DFT results

When the B-F pair (B(Si)–F(O)) in hafnon (hafnium(IV) silicate) (minimum-energy configuration at every charge state) is calculated with HSEsol (remark: not checked against measurements), the relaxation volume for q = +1, EF at the VBM is -2.5 Å³ and the relaxation volume at charge +1, Fermi level at the bottom of the conduction band is 1.1 Å³.
We ran PBEsol at r2SCAN's lattice on the Cu-S pair (Cu(Zn)–S(O)) in zinc monoxide (charge +2, C1 symmetry, local vibrational mode: the highest of 3 found about its light atoms, mainly a stretch of O-S) (remark: its lab check passed, but had no case like this) and found that its harmonic wavenumber is 721 cm-1.